1. Ru (Fm-3m), under a constant hydrostatic pressure of 4 GPa, in tension along [100], other stresses relaxed, stress and strain counted from the hydrostatic state: DFT (r2SCAN) (remark: not checked against measurements; approximate; only a few wavevectors were tested) true stress at the first instability (by a soft phonon) 24.6 GPa, engineering tensile strain at the first instability 7.3 %
2. SiC (F-43m), under uniaxial compression along [110], all other stress components relaxed: DFT (r2SCAN) (remark: not checked against measurements; approximate; only a few wavevectors were tested) true stress at the first instability (an elastic one) 97.9 GPa, engineering compressive strain at the first instability 13.7 %